DFT results

amorphous InGaZnO4 (cooled at 270 K/ps), Ga atom (bonded to 4 O; 2.63 Å from the defect) at an O vacancy (charge +2; the missing O was bonded to 1 In, 1 Ga and 2 Zn; nearest metals In at 2.4 Å, Zn at 2.4 Å, Ga at 2.6 Å, Zn at 3.0 Å and Zn at 3.2 Å)
functional: LAK on r2SCAN geometries
remark: such values missed their lab check; a learned potential made the glass
⁷¹Ga quadrupolar coupling constant C_Q: -20.0 MHz